DFT results

compound; space group; system; method; result; experimental value
trigonal ordered CuGa0.5Al0.5O2; P-3m1; [11-20] axis strained uniaxially by +0.5%; PBEsol; "cell parameter a 2.913 Å; c 11.36 Å; ρ 5.708 g cm⁻³; average nearest-neighbour interatomic distance 1.874 Å; distance from oxygen to the closest atom in its first coordination shell 1.848 Å; maximum first-shell bond length around oxygen 1.978 Å"; -
hexagonal BiTeCl; P63mc; under biaxial strain of -0.8% in the (0001) plane; PBE+D3(BJ); "cell parameter a 4.208 Å; c 12.57 Å; ρ 6.408 g cm⁻³; average nearest-neighbour interatomic distance 2.986 Å; distance from bismuth to the closest atom in its first coordination shell 2.973 Å; maximum first-shell bond length around bismuth 3.012 Å"; unstrained BiTeCl (P63mc): a = 4.241 Å
rhombohedral SrAg2ZrSn2; R3m; under biaxial strain of -1.6% in the (0001) plane; PBEsol; "cell parameter a 4.558 Å; c 24.54 Å; ρ 7.131 g cm⁻³; average nearest-neighbour interatomic distance 2.797 Å; distance from strontium to the closest atom in its first coordination shell 2.977 Å; maximum first-shell bond length around strontium 3.525 Å"; -
trigonal Ga3AsSb2; P3m1; [1-100] axis strained uniaxially by +1.2%; PBEsol; "cell parameter a 4.257 Å; c 10.32 Å; ρ 5.456 g cm⁻³; average nearest-neighbour interatomic distance 2.550 Å; distance from antimony to the closest atom in its first coordination shell 2.614 Å; maximum first-shell bond length around antimony 2.653 Å"; -
PdNi3Ge2Si2; Pm; +1% biaxial strain in the (001) plane; PBE; "cell parameter a 5.448 Å; cell length b 3.480 Å; c 5.843 Å; ρ 7.255 g cm⁻³; average nearest-neighbour interatomic distance 2.353 Å; distance from germanium to the closest atom in its first coordination shell 2.329 Å"; -
1T-CrS2; -; [1-100] axis strained uniaxially by -1.2%; rev-vdW-DF2; "cell parameter a 3.281 Å; c 5.323 Å; ρ 3.857 g cm⁻³; average nearest-neighbour interatomic distance 2.331 Å; distance from chromium to the closest atom in its first coordination shell 2.331 Å; maximum first-shell bond length around chromium 2.338 Å"; -
rhombohedral InLi3O2; R-3m; under 7.5 GPa pressure; PBEsol; "cell parameter a 5.853 Å; c 8.095 Å; ρ 3.477 g cm⁻³; average nearest-neighbour interatomic distance 1.830 Å; Li-site bond length averaged over the 2 nearest neighbours 1.732 Å"; -
orthorhombic FeTeS; Pmn21; -; PBEsol; "cell parameter a 3.613 Å; cell length b 4.773 Å; c 5.776 Å; ρ 7.184 g cm⁻³; average nearest-neighbour interatomic distance 2.332 Å; distance from tellurium to the closest atom in its first coordination shell 2.453 Å"; -
orthorhombic ordered Sn0.2Si0.8C; Imm2; under biaxial strain of +0.5% in the (001) plane; PBEsol; "cell parameter a 3.182 Å; cell length b 15.99 Å; c 4.470 Å; ρ 4.252 g cm⁻³; average nearest-neighbour interatomic distance 1.909 Å; distance from tin to the closest atom in its first coordination shell 2.111 Å"; -
orthorhombic Sr2CaTi3O9; Cmmm; [010] axis strained uniaxially by -2%; LDA; "cell parameter a 5.476 Å; cell length b 15.98 Å; c 3.860 Å; ρ 4.946 g cm⁻³; average nearest-neighbour interatomic distance 2.058 Å; distance from calcium to the closest atom in its first coordination shell 2.612 Å"; -
trigonal SnO2; P3121; -; PBEsol; "cell parameter a 5.233 Å; c 6.259 Å; ρ 5.058 g cm⁻³; average nearest-neighbour interatomic distance 1.957 Å"; SnO2 (cassiterite, P42/mnm): density 7 g/cm³ (synthetic)
Ti5CoSn3; P63/mcm; -; PBE; "cell parameter a 8.240 Å; c 5.463 Å"; -
hexagonal TaSiC2; P63mc; -; PBEsol; "cell parameter a 3.190 Å; c 11.05 Å; ρ 7.949 g cm⁻³; average nearest-neighbour interatomic distance 1.956 Å; distance from carbon to the closest atom in its first coordination shell 1.924 Å; maximum first-shell bond length around carbon 2.154 Å"; -
DyMn4Sb12; Im-3; -; PBE; cell parameter a 9.318 Å; -
orthorhombic CuGaCl4; Cmmm; under 6 GPa pressure; PBEsol; "cell parameter a 7.688 Å; cell length b 8.138 Å; c 3.493 Å; ρ 4.180 g cm⁻³; average nearest-neighbour interatomic distance 2.329 Å; distance from copper to the closest atom in its first coordination shell 2.342 Å"; -
orthorhombic K2NiCrF7; Imma; -; PBE+U; "cell parameter a 7.598 Å; cell length b 10.76 Å; c 8.021 Å"; -
Sn2CSi; R3m; -1% biaxial strain in the (0001) plane; PBE; "cell parameter a 3.882 Å; c 19.79 Å; ρ 5.353 g cm⁻³; average nearest-neighbour interatomic distance 2.164 Å; distance from silicon to the closest atom in its first coordination shell 1.896 Å; maximum first-shell bond length around silicon 1.896 Å"; -
rhombohedral ordered Mg0.5Zn0.5Ga0.5Al1.5O4; R3m; -; PBEsol; "cell parameter a 5.753 Å; c 14.26 Å; ρ 4.490 g cm⁻³; average nearest-neighbour interatomic distance 1.930 Å; distance from oxygen to the closest atom in its first coordination shell 1.915 Å; maximum first-shell bond length around oxygen 1.990 Å"; -
Cs2RbInF6; Fm-3m; -1.5% uniaxial strain along [111]; PBEsol; "cell parameter a 9.428 Å; ρ 4.599 g cm⁻³; average nearest-neighbour interatomic distance 2.374 Å; distance from rubidium to the closest atom in its first coordination shell 2.632 Å; maximum first-shell bond length around rubidium 2.632 Å; average transverse strain 0.636 %"; -
ZrPtS4; -; sheet; PBE; "cell parameter a 3.632 Å; cell length b 5.955 Å; average nearest-neighbour interatomic distance 2.458 Å; out-of-plane distance between the outermost atoms 2.981 Å; distance from zirconium to the closest atom in its first coordination shell 2.568 Å; maximum first-shell bond length around zirconium 2.578 Å"; -
orthorhombic BaHfTi2O7; Imma; -; r2SCAN; "cell parameter a 6.894 Å; cell length b 7.394 Å; c 10.63 Å; ρ 6.416 g cm⁻³; average nearest-neighbour interatomic distance 2.017 Å; distance from titanium to the closest atom in its first coordination shell 1.812 Å"; -
orthorhombic TiNiAl2; Pmc21; under biaxial strain of +3% in the (100) plane; PBEsol; "cell parameter a 4.222 Å; cell length b 5.608 Å; c 4.935 Å; ρ 4.563 g cm⁻³; average nearest-neighbour interatomic distance 2.626 Å; distance from aluminum to the closest atom in its first coordination shell 2.608 Å"; -
CoBC; P-6m2; -; PBE; "cell parameter a 2.736 Å; c 3.587 Å; ρ 5.838 g cm⁻³; average nearest-neighbour interatomic distance 1.850 Å"; -
monoclinic SiGe2N4; P21/m; under biaxial strain of +1% in the (010) plane; PBEsol; "cell parameter a 7.957 Å; cell length b 3.009 Å; c 7.990 Å; ρ 4.578 g cm⁻³; average nearest-neighbour interatomic distance 1.785 Å; distance from germanium to the closest atom in its first coordination shell 1.830 Å"; -